First-principles data

Task: estimate the r2SCAN meta-GGA result for MnSbS2Br (space group C2/m) (-1% biaxial strain in the (001) plane).
Answer: net magnetic moment 1.00 μB/atom